Calculated properties

optB88-vdW//rev-vdW-DF2 gives adsorbed Co(CO)$_4$ splitting into adsorbed Co(CO)$_3$ and adsorbed CO on the Si-terminated (111) facet of CoSi$_2$, precovered with 2.7 N(CH$_3$)$_2$ nm⁻² (surface cell area 1.12 nm²) (remark: the same calculation in rev-vdW-DF2 missed its lab check on clean surfaces' barriers) a forward activation barrier from the adsorbed reactant of 0.40 eV and a transition-state energy referenced to the vapour-phase reactant of -1.64 eV. RPBE//r2SCAN+rVV10 predicts that the reaction O-Zr(NMe2)3* + H2O → O-Zr(NMe2)2(OH)* + HNMe2 (co-reactant's ligand exchange; following O-H* + Zr(NMe2)4 → O-Zr(NMe2)3* + HNMe2; the grafted Zr is bonded to one O and two OH of the surface) on hydroxylated hexagonal La2O3(0001), with 10.0 OH per nm² (1.20 nm² cell) (remark: not checked against measurements) has an adsorption energy before reaction, E(adsorbed) − E(separated) of -0.34 eV, a reaction energy ΔE, separated reactants → separated products of -1.10 eV, a reaction energy excluding product desorption (separated reactants to adsorbed products) of -0.06 eV and a desorption energy E$_{des}$ (gaseous product) of -1.04 eV. r2SCAN on HSE06 geometries predicts that the Sc$_{\mathrm{Hf}}$–C$_{\mathrm{O}}$ pair in m-hafnium(IV) oxide (charge +1, spin 1, on the O site with 3 Hf at a mean 2.08 Å, about C1 symmetry, nucleus: O with 1 C at 1.32 Å, 1 Sc at 2.19 Å and 2 Hf at 2.32 to 2.76 Å, 1.32 Å from the atom with the most spin) (remark: the ground state is unsure) has a ¹⁷O quadrupole coupling constant of -6.22 MHz and a net spin within the atom's Voronoi cell of 0.261 electrons. RPBE//r2SCAN+rVV10 gives the reaction AlCl3 → AlCl2* + Cl* (dissociative adsorption) on pristine Cu(111) surface (0.88 nm² surface cell) (remark: r2SCAN+rVV10 missed its lab check on barriers; the saddle covers only part of the step) a transition-state energy relative to the adsorbed state of 0.21 eV, an energy of the transition state above the separated reactants of 0.03 eV and a backward reaction barrier of 0.02 eV. HSE06 on r2SCAN geometries predicts that an O atom (bonded to 3 Ga and 1 Zn at 1.91 to 2.39 Å) in Ga-Zn-O in the amorphous phase (Ga:Zn at. ratio 5:1) (defect-free, melt-quenched sample 7) (remark: such values missed their lab check; a learned potential made the glass) has a nuclear quadrupole coupling constant C_Q of ¹⁷O of 2.95 MHz. r2SCAN+rVV10 predicts that initially bare InP(110), after adsorbing 12.2 I per nm² (1.47 nm² cell) (remark: a lower structure may exist; a rebuilt layer, which a real surface needn't reach) has an average Bader charge, before surface modification, on surface In atoms that receive 1 added I of 0.93 e, a mean QTAIM (Bader) atomic charge of surface In in the modified surface, 1 added I attached of 0.99 e, a d$_{bb}$(In–P), mean over intact back bonds, before modification, surface In bonded to 1 added I of 2.563 Å and a final mean length of surviving In–P back bonds at surface In coordinated by 1 added I of 2.585 Å. r2SCAN+rVV10 predicts that a single B atom interacting with a perfect free-standing monolayer of 1H-WS$_2$ (at a site where it displaces an atom of the sheet) (remark: bonds of the sheet break open) has a vertical distance from the central plane of the sheet of 1.36 Å, a lateral separation from the defect centre of 1.56 Å, a shortest distance between the guest B and the S atoms of the sheet of 1.69 Å and a shortest distance between the guest B and the W atoms of the sheet of 2.22 Å. HSE06 on r2SCAN geometries predicts that an H on metal at an O vacancy holding one H (charge -1; with two electrons trapped on metals) in In-Ga-Zn oxide (amorphous, 5:1:6 metal atomic ratio) (remark: such values missed their lab check, which had only other elements; a learned potential made the glass; most sites may ionize in a larger cell; some sites aren't minima in HSE06; some sites include a lasting rearrangement of the glass; most sites are probably less stable than at charge +1) has a magnitude of the ²H NQCC C_Q, 28-site average of 0.062 MHz, a smallest absolute ²H quadrupole coupling constant C_Q among 28 sites of 0.037 MHz, a max abs(C_Q) for ²H over 28 sites of 0.097 MHz, a spread (1 s.d.) in the absolute value of the nuclear quadrupole coupling constant C_Q of ²H among 28 sites of 0.017 MHz, a magnitude of the ²H quadrupole coupling constant C_Q (e²qQ/h), mean of 3 sites bonded to 2 In of 0.054 MHz and a size of the quadrupole coupling C_Q of ²H, mean over the 3 sites where it's bonded to 1 In and 1 Ga of 0.072 MHz. r2SCAN ΔSCF on r2SCAN+rVV10 geometries gives a surface Al atom (bonded to 4 O and F, and to O of the adsorbate; 1.8 Å below the adsorbate-free surface's top heavy atom) beside intact adsorbed RuO4 on amorphous Al$_2$O$_3$ surface with F at an areal density of 7.2 atoms/nm² (θ = 0.90 nm⁻²) (remark: its lab check passed, but had no case like this; one small patch, and a learned potential made the glass; the surface is metastable, as it has a lower form; its calibration, in a metal, may not carry over) a binding energy E$_b$ of the aluminum 2p3/2 level with respect to the vacuum level of the surface without adsorbates (calibrated to one measured line) of 81.85 eV. r2SCAN+rVV10 on rev-vdW-DF2 geometries gives an ordered monolayer of the thiol C11H25NS (R-SH → RS* + ½ H2, R = 11-aminoundecyl) on clean tantalum (110) surface (3.72 molecules/nm², 2 per cell) (remark: this kind of calculation missed its lab check; such changes were mostly too negative) a work function shift ΔΦ on coating of -2.71 eV. CCSD(T) with measured sublimation enthalpies gives the reaction of W(CO)$_6$ gas with 6 H$_2$O gas to form solid tungsten, 6 CO$_2$(g) and 6 H$_2$(g) a heat of reaction at 298 K (ΔH) of 0.57 eV. LAK with a full core hole on r2SCAN geometries predicts that the O atom (of those within 4 Å) whose 1s level changes most at an O vacancy (charge 0) in amorphous In-Ga-Zn oxide (In:Ga:Zn = 4:2:3) (remark: such values missed their lab check; a learned potential made the glass; some sites may ionize in a larger cell; some sites include a lasting rearrangement of the glass) has a shift of the O K-edge absorption onset relative to the same atom without the defect, mean over the 3 sites bonded to 2 In, 1 Ga and 1 Zn of -0.16 eV, a mean shift of the O K-edge absorption onset for the 4 sites coordinated by 3 In and 1 Zn, relative to the same atom in the defect-free structure of -0.34 eV, a shift of the O K-edge absorption onset relative to the same atom without the defect, mean over the 4 sites bonded to 1 In, 1 Ga and 1 Zn of -0.32 eV, a 23-site average of the O K-edge NEXAFS centroid shift with respect to the same atom in the defect-free cell of -0.01 eV, a defect-induced shift of the O K-edge XAS centroid for the same atom (lowest of 23 sites) of -0.34 eV and a shift in the centre of gravity of the O K-edge absorption with respect to the same atom in the absence of the defect, maximum across 23 sites of 0.40 eV. harmonic transition-state theory on optB88-vdW//rev-vdW-DF2 gives the reaction MoF5* + SiH3* → MoF4* + SiH3F* on Si-terminated Mo5Si3(110) (remark: the same calculation in rev-vdW-DF2 missed its lab check on barriers) a 200 °C forward rate constant per site at unit coverages, log10(k/s⁻¹) of -5.4, a 300 °C forward rate constant per site at unit coverages, log10(k/s⁻¹) of -2.1, a 400 °C forward rate constant per site at unit coverages, log10(k/s⁻¹) of 0.3 and a log₁₀(k_−1/s⁻¹), reverse step, per site with θ = 1 for each reacting adsorbate, T = 300 °C of -2.6. HISS predicts that H interstitial in the interfacial region of amorphous SiO$_2$ on the (010) surface of β-Ga$_2$O$_3$ (0.0 Å into the β-Ga2O3 from interface 2, bonded to 1 O at charge +1, bonded to 1 Ga at charge -1, Fermi level at the VBM of β-Ga2O3, against H2 molecules) (remark: one site in one model; the H stays a proton, with its electrons on the stack's own atoms; not checked against measurements) has a defect formation energy in charge state 0 of -0.58 eV. r2SCAN+rVV10//rev-vdW-DF2 gives the reaction MoH* + H* → Mo* + H2* on Mo/Si-terminated tetragonal MoSi2(110) (remark: this method puts whole depositions too far uphill) a reaction energy at infinite separation of the adsorbed species of 0.19 eV. RPBE//r2SCAN+rVV10 predicts that the reaction Ga(C2H5)3(g) + H* → Ga(C2H5)2* + C2H6(g) (exchange with a surface group; the molecule's C atom bonds to the surface group's H atom, and the rest of the molecule stays on the surface) at a surface P atom on In$_{0.5}$Ga$_{0.5}$P(001)-2×2:H (one H adsorbed on each dimer, 1.28 nm² slab cell) (remark: not checked against measurements; one random arrangement of the alloy) has an adsorption energy before reaction, E(adsorbed) − E(separated) of 0.22 eV, a reaction energy ΔE, separated reactants → separated products of -0.50 eV, a reaction energy excluding product desorption (separated reactants to adsorbed products) of -0.33 eV and a desorption energy E$_{des}$ (gaseous product) of -0.17 eV.